Simulation summary

PBE predicts that ZrTiH₂ [P-4m2, No. 115] has an electronic density of states near the Fermi level (within about 0.4 eV) of 0.644 states/eV per atom.